Calculated properties

[ωB97M-V//r2SCAN+rVV10] amorphous SiO2 surface bearing 4.1 OH groups per nm², (dimethylamino)dimethyl(octyl)silane adsorbed, 2.90 nm² surface unit cell (remark: not checked against measurements; crowded by its periodic images; one patch of a glass that a learned potential made; the slab has a lower form): molecular adsorption energy (negative if bound) = -1.33 eV